| formula | system | functional | remark | oxygen-17 quadrupolar coupling C_Q [MHz] |
|---|---|---|---|---|
| low-density amorphous InGaZnO$_4$ (4.75 g/cm³) | O atom (bonded to 1 Ga and 2 Zn; 3.89 Å from the defect) at interstitial H (charge -1; as a hydroxyl; nearest metals Ga at 2.4 Å, Ga at 2.5 Å, Zn at 2.5 Å, Zn at 3.2 Å and In at 3.4 Å) | HSE06 on r²SCAN geometries | such values missed their lab check; a learned potential made the glass; metals trap two of the electrons, and in HSE06 such forms are almost never as stable as charge +1; includes a lasting rearrangement of the glass; the sign means little, as η is near 1 | 3.86 |